Simulation summary

crystal, case, theory, remark, (+1/-1) charge transition level above the VBM of In0.5Ga0.5As [eV]
H_i near the Al2O3/In0.5Ga0.5As(110) interface, "6.0 Å into the amorphous Al2O3 from interface 2, the lower (110) face of In0.5Ga0.5As against Al2O3, bonded to 1 O at charge +1, bonded to 2 Al at charge -1", DFT-r2SCAN, one site in one model; one charge is only metastable; includes a wider rearrangement of the stack; its depth differs with its charge; the same calculation in HSE06 missed its lab check, -0.08